Task: estimate the r2SCAN-D4 result for the copper form of boron-substituted laumontite-type silica with 4 Ge.
Answer: BE of CO 188 kJ/mol, BE of CO$_2$ 48.6 kJ/mol, density ρ 2.45 g/cc and D$_f$ 3.4 Å